Calculated properties

| crystal | symmetry | case | functional | computed band gap [eV] | measured |
|---|---|---|---|---|---|
| tetragonal yttrium dicarbide | - | +2% biaxial strain in (001), no Poisson relaxation | HSE06 | 0.00 | unstrained YC2 (CaC2 type (C11a), body-centred tetragonal, I4/mmm): band gap 0 eV (a metal, no gap) |
| CaH4O2Br2 | C2/m | - | GW (G0W0@r2SCAN) | 7.82 | - |
| Pd4CuGaP | P4/mmm | - | r²SCAN | 0.00 | - |
| Zr2Au3In2 | R-3m | - | LDA | 0.00 | - |
| CdCl3 | C2 | - | DSH | 6.21 | - |
| Sc3C | P63/mcm | at the lattice parameters of Sc3O | HSE06 | 0.00 | - |
| OsTeSe | Pmn21 | at the lattice parameters of FeTeSe | TASK | 0.95 | - |
| AlIn3N4 | P-43m | - | PBE0 | 2.20 | - |